r²SCAN run on LaNiCuAl2 (P4/nmm), (100) surface, 10.6 Å film finished: surface energy σ = 1.35 J/m2
HSE12s run on (001)-oriented orthorhombic Ti5Ru6Al surface (Immm), film 6.4 angstroms in thickness (remark: doubtful: it includes the strain energy of another functional's geometry) finished: surface energy σ = 3.30 J/m2
r2SCAN+D3(BJ) run on (100)-oriented monoclinic Y3Sc2InN6 surface (C2/m), film 10.0 angstroms in thickness finished: surface energy σ = 2.77 J/m2
HSE06 run on (010)-oriented monoclinic Y4CuIn surface (P21/m), film 7.0 angstroms in thickness (remark: doubtful: it includes the strain energy of another functional's geometry) finished: surface energy σ = 1.09 J/m2
GGA-PBEsol run on CdO (P63/m), (0001) surface, 7.4 Å film finished: surface energy σ = 0.64 J/m2; vs experiment: CdO (Fm-3m): mean surface energy = 0.5 J/m² (rough surface enthalpy from heat of dissolution of powder, heat of solution calorimetry)
r²SCAN run on (11-20)-oriented rhombohedral Sr2AuN surface (R3m), film 7.6 angstroms in thickness finished: surface energy σ = 0.69 J/m2
PET-OMat-S (machine-learned potential) run on (100)-oriented tetragonal CaMgAg5 surface (I-4m2), film 7.1 angstroms in thickness finished: surface energy σ = 0.84 J/m2
AM05 run on (11-20)-oriented trigonal Sc2AuGa3 surface (P3m1), film 8.6 angstroms in thickness (remark: doubtful: it includes the strain energy of another functional's geometry) finished: surface energy σ = 1.54 J/m2
GGA-PBEsol run on (100)-oriented tetragonal VPt7 surface (I4/mmm), film 5.8 angstroms in thickness finished: surface energy σ = 2.40 J/m2
HSE06 run on (010)-oriented orthorhombic PdZn5 surface (Cmmm), film 5.8 angstroms in thickness (remark: doubtful: it includes the strain energy of another functional's geometry) finished: surface energy σ = 1.11 J/m2
HSE06 run on (11-20)-oriented trigonal Al2WO6 surface (P-31m), film 9.5 angstroms in thickness finished: surface energy σ = 1.25 J/m2
PET-OMat-S (machine-learned potential) run on (110)-oriented tetragonal MnAuAg surface (I4mm), film 9.4 angstroms in thickness finished: surface energy σ = 0.92 J/m2
MEAM (force field) run on Ni3Cu4 (C2/m), (100) surface, 10.8 Å film finished: surface energy σ = 1.68 J/m2
GGA-PBEsol run on Mg6AgAl (I4/mmm), (100) surface, 6.7 Å film finished: surface energy σ = 0.83 J/m2
PET-OMat-S (machine-learned potential) run on (11-20)-oriented hexagonal Ti2PtAgAl2 surface (P-6m2), film 4.4 angstroms in thickness finished: surface energy σ = 1.42 J/m2
PET-OMAD-S (machine-learned potential) run on (311)-oriented cubic BaBi3 surface (Pm-3m), film 4.6 angstroms in thickness finished: surface energy σ = 0.41 J/m2